r²SCAN+U predicts that MnAs$_2$O$_6$ [P-31m] (600 K) has a third- to second-order force ratio F$_3$/F$_2$ in percent at classical thermal displacements of 15, a percent of heat-carrying phonon scattering due to four-phonon processes of 10 and a Wigner coherence term as a percentage of total κ$_L$ of 7.
r²SCAN+rVV10 gives KTlO (potassium thallium oxide) [C2/m] (300 K) a third- to second-order force ratio F$_3$/F$_2$ in percent at classical thermal displacements of 26, a percent of heat-carrying phonon scattering due to four-phonon processes of 7 and a Wigner coherence term as a percentage of total κ$_L$ of 5.
r²SCAN+U predicts that CaCoP$_2$O$_7$ [P-1] (600 K) has a third- to second-order force ratio F$_3$/F$_2$ in percent at classical thermal displacements of 19, a percent of heat-carrying phonon scattering due to four-phonon processes of 24 and a Wigner coherence term as a percentage of total κ$_L$ of 53.
r2SCAN predicts that Ca$_2$MnN$_3$ (calcium manganese nitride) [P-1] (600 K) has a third- to second-order force ratio F$_3$/F$_2$ in percent at classical thermal displacements of 21, a percent of heat-carrying phonon scattering due to four-phonon processes of 18 and a Wigner coherence term as a percentage of total κ$_L$ of 25.
r²SCAN+U gives MnNb$_4$O$_{12}$ (manganese niobium oxide) [P1] (600 K) a third- to second-order force ratio F$_3$/F$_2$ in percent at classical thermal displacements of 20, a percent of heat-carrying phonon scattering due to four-phonon processes of 12 and a Wigner coherence term as a percentage of total κ$_L$ of 28.
r²SCAN+rVV10 gives Ba$_2$CdBr$_6$ (barium cadmium bromide) [P2$_1$/c] (300 K) a third- to second-order force ratio F$_3$/F$_2$ in percent at classical thermal displacements of 26, a percent of heat-carrying phonon scattering due to four-phonon processes of 11 and a Wigner coherence term as a percentage of total κ$_L$ of 28.
r2SCAN predicts that Y3MnAlS7 [P63] (at 600 K) has a third- to second-order force ratio F$_3$/F$_2$ in percent at classical thermal displacements of 25, a percent of heat-carrying phonon scattering due to four-phonon processes of 11 and a Wigner coherence term as a percentage of total κ$_L$ of 32.
r2SCAN predicts that RbGeIO$_6$ [P312] (600 K) has a third- to second-order force ratio F$_3$/F$_2$ in percent at classical thermal displacements of 18, a percent of heat-carrying phonon scattering due to four-phonon processes of 19 and a Wigner coherence term as a percentage of total κ$_L$ of 9.
r2SCAN gives Ga$_2$S$_3$ (gallium sulfide) [Imm2] (600 K) a third- to second-order force ratio F$_3$/F$_2$ in percent at classical thermal displacements of 25, a percent of heat-carrying phonon scattering due to four-phonon processes of 19 and a Wigner coherence term as a percentage of total κ$_L$ of 2.
r²SCAN+rVV10 gives AlGeTe [R-3m] (300 K) a third- to second-order force ratio F$_3$/F$_2$ in percent at classical thermal displacements of 16, a percent of heat-carrying phonon scattering due to four-phonon processes of 10 and a Wigner coherence term as a percentage of total κ$_L$ of 0.00.
r2SCAN gives AgPd$_2$(PO$_4$)$_2$ [Fddd] (300 K) a third- to second-order force ratio F$_3$/F$_2$ in percent at classical thermal displacements of 14, a percent of heat-carrying phonon scattering due to four-phonon processes of 12 and a Wigner coherence term as a percentage of total κ$_L$ of 8.
r²SCAN+U predicts that MgFeAlO4 [P4122] (at 300 K) has a third- to second-order force ratio F$_3$/F$_2$ in percent at classical thermal displacements of 13, a percent of heat-carrying phonon scattering due to four-phonon processes of 2 and a Wigner coherence term as a percentage of total κ$_L$ of 3.